Simulation summary

Crystal & Space group & Case & Theory & Remark & Work function minus that of the bare surface [eV] \\
\hline
Cu & Fm-3m & solute Mg on the (100) surface, unreconstructed, with the step along [011], on the vicinal (9 -1 1) surface with terraces 11.4 Å wide, one Mg per 7.6 Å of step, with Mg in place of a top-layer Cu atom at the step's foot & GGA-PBEsol & converged only to about 0.04 eV & 0.00 \\